Calculated properties

At the r²SCAN+rVV10 level, cation-codoped polar orthorhombic HfO2 containing Al (6.25% of cation sites) and V (6.25% of cation sites) (stress-free cell, one SQS of composition Hf28Al2V2O64, uniform +P to -P reversal, polar ↔ spacer layers) shows a transition-state cell volume normalised by the number of cation sites of 34.16 Å^3 and a computed band gap (at the transition state) of 2.3 eV.
At the r²SCAN+rVV10 level, the band of the Si-O stretch of OH bonded to Si (mixed with the bend of OH bonded to Si; motion of the slab's own bonds; 6 modes per cell) at the reacting site before the step O-SiMe3* + Si2Cl6 → O-Si(SiCl3)Cl2* + SiMe3Cl (earlier: SiMe3(NMe2) binds at O-H and loses NMe2 as HNMe2; SiCl3 = trichlorosilyl) on α-cristobalite SiO2(101) surface with 4.9 single silanol groups per nm² (1.6 nm² supercell) shows an average interatomic distance in the bonds that stretch of 1.630 angstrom, a Cartesian force constant of the bonded pair projected onto the bond axis of 26.2 eV/Å² and a relative contribution of the named vibration to the band of 56 %.
According to r²SCAN + defect scattering theory, an added Cl atom in CoSi2 [Fm-3m] (having taken the site of one Co, which it pushed off) (remark: not checked against measurements; less reliable, as a host atom has left its site; probably only metastable against splitting into two defects) has a residual resistivity per atomic percent in the dilute limit of 22.4 μΩ cm per at.%.
At the CCSD(T)//ωB97X-D3(BJ) level, the gas-phase dissociation HfCp(NH2)2 → Hf(NH2)2 + Cp (remark: not checked against measurements; the spin-orbit correction may lower a closed shell slightly too much) shows a BDE(0 K) of 4.20 eV.
At the PBEsol ΔSCF on r²SCAN+rVV10 geometries level, a Cl atom (bonded to Zr, and to Ga of the surface; one of 4 alike) of intact adsorbed ZrCl4 on clean GaN(10-10) (coverage 1.01 × 10¹⁴ cm⁻²) (remark: not checked against measurements) shows a Cl 2p3/2 BE shift (reference: Cl attached to Zr in ZrCl4 vapor) of -1.88 eV.
According to DFT-r2SCAN, the (111) surface plane of cubic strontia [#225] (outermost O atom on one side of a stepped slab, thickness 17.9 Å, in-plane cell 7.30 Å × 7.30 Å, cell angle 60°) (remark: may depend on the slab's thickness) has a net Bader charge of -1.51 e and a minimum O-Sr distance of 2.296 angstrom.
At the TASK level, the Si vacancy (V_Si) near the SiO2/4H-SiC(11-20) interface (0.7 Å from interface 2 inside the 4H-SiC, coordinated by 3 C and 1 O) (remark: one site in one model; the defect moves or rebonds away from this site; includes a wider rearrangement of the stack; its rebonding leaves an atom further out short of a bond; the same calculation in HSE06 missed its lab check) shows a position of the +1/-1 charge transition level relative to the valence-band maximum of 4H-SiC of 1.70 eV and a position of the -1/-2 charge transition level relative to the valence-band maximum of 4H-SiC of 2.26 eV.
At the level of a mean-field microkinetic model on r²SCAN+rVV10//rev-vdW-DF2 (worse than guessing on published processes), thermal ALD of W on W(110) from WBr5, then N2H4 (doses: 10 Pa for 2 s then 100 Pa for 10 s, with 5 s purges) (remark: this model missed its lab check; saturation is unsure, as dense layers rebuild the surface; no growth of W; that may be false, as this functional puts deposition too far uphill) shows a net growth per cycle of tungsten at a deposition temperature of 400 °C of 0.00 atoms/nm².
At the RPBE//rev-vdW-DF2 level, the reaction Rh(EtCp)(cod)* → Rh(cyclo[CCH2CH2CHCHCH2CH2CH])(EtCp)* + H* on Rh(211) precovered with 11.2 H per nm² (1.78 nm² cell, cod: 1,5-cyclooctadiene) (remark: the barrier may be too high, as the path starts above the reactants' lowest state) shows an apparent activation barrier, referenced to the gas-phase reactant of 2.33 eV and a change in transition-state energy from the clean surface, with both energies relative to the gas of 1.42 eV.
At the PBEsol ΔSCF on r²SCAN+rVV10 geometries level, a C atom (in C5H14NOSn; bonded to H, 2 C and Sn) of the adsorbed product of the step O-Sn(iPr)(NMe2)2* + H2O → O-Sn(iPr)(NMe2)(OH)* + HNMe2 (earlier: Sn(iPr)(NMe2)3 binds at O-H and loses NMe2 as HNMe2) on amorphous InGaZnO4 with 6.9 OH per nm² (coverage 0.86 per nm²) (remark: its lab check passed, but had no case like this; one small patch, and a learned potential made the glass; the surface is metastable, as it has a lower form; the product may have lower forms) shows a binding energy E_b of the carbon 1s level with respect to the vacuum level of the surface without adsorbates (calibrated to one measured line) of 289.61 eV.
At the DFT-HSE06 level, the O_i-Ge_Zr complex in monoclinic zirconium dioxide [#14] (charge +1, spin 1/2, about C1 symmetry, nucleus: O with 4 Zr at 2.14 to 2.28 Å, 2.79 Å from the atom with the most spin) shows an atomic p spin population ρ_p (PAW sphere) of 0.013 electrons.
At the ωB97X-D3(BJ) level, the gas-phase reaction Mo(MeCp)(CO)(NO) + SiH(OSiH3)3 → MoH(Si(OSiH3)3)(MeCp)(CO)(NO) (second reactant: a molecular model of a hydride; surface modeled: silica) shows a Mo partial charge in the first reactant (Hirshfeld scheme) of 0.43 e, a length of the reacting H–Si bond in the second reactant of 1.47 angstrom and a Mayer bond order of the second reactant's reacting hydrogen–silicon bond of 0.97.